Calculated properties

| compound | symmetry | theory | remark | highest phonon wavenumber at q = 0 (without LO–TO splitting) [cm-1] |
|---|---|---|---|---|
| tetragonal Zr4FeCu3 | P4/mmm, no. 123 | SevenNet-0 (machine-learned potential) | doubtful: it relaxed to a cell whose proportions differ from the given one's by over 8%; without LO-TO splitting | 183 |
| AgCuIn2Te4 | I-42m | PET-OMat-S+D3(BJ) (machine-learned potential) | without LO-TO splitting | 177 |
| orthorhombic CaCo2O3 | Cmmm, no. 65 | GGA-PBEsol | without LO-TO splitting | 677 |
| orthorhombic Mo2IrCo2Pt3 | Pmm2, no. 25 | GGA-PBEsol | without LO-TO splitting | 247 |